Calculated properties

Formula, Space group, System, Method, Result, experiment
monoclinic PbMg₃TeSSe₂, Cm, -, DFT (PBEsol), volume per atom 28.4 Å3/atom, -
tetragonal ordered In₀.₅Al₀.₅P, P-4m2, +0.5% equibiaxial strain in (110), DD-RSH-CAM, computed minimum direct band gap 2.348 eV, "In0.5Al0.5P (alloy, F-43m): smallest direct gap 2.61 eV (film, 6e+17 carriers per cm³, p-type cladding layer in laser structure, photoreflectance)"
rhombohedral TaNbCo₃Cu, R3m, +1.5% equibiaxial strain in (0001), PET-OMat-S (machine-learned potential), volume per atom 13.2 Å3/atom, -
MgAgZn, P-6m2, -, hybrid DFT (HSE06), E_form -0.13 eV atom⁻¹, -